{"formula": "CuGe12Si16P3", "sg": "P1", "xc": "a search for surface states (r2SCAN)", "remark": "may differ on a face or cut of like energy", "computed semilocal surface band gap [eV]": 0.04}
{"formula": "CrSI", "sg": "Pmmn", "xc": "r2SCAN+rVV10", "computed band gap [eV]": 0.73}